Compound  System  Method  Remark  Transition-state energy (relative to the separated reactants) [eV]  Activation barrier (from the adsorbed state) [eV]  Reaction energy (from the separated reactants to the adsorbed products) [eV]  Reaction energy (from the separated reactants to the separated products) [eV]
amorphous SiO$_2$ with 4.1 OH per 100 Å² of surface  reaction O-[C3H9Si]* + HfCl4 → O-HfCl3* + [C3H9Si]Cl at a full inhibitor layer of (dimethylamino)trimethylsilane (bound by SiMe3(NMe2) + H* → SiC3H9* + C2H7N; 2.8 per nm²), lateral cell area: 1.45 nm²  HSE06-D3(BJ)//r2SCAN+rVV10  not checked against measurements; one patch of a glass that a learned potential made; the slab has a lower form  0.83  1.49  -0.95  -0.23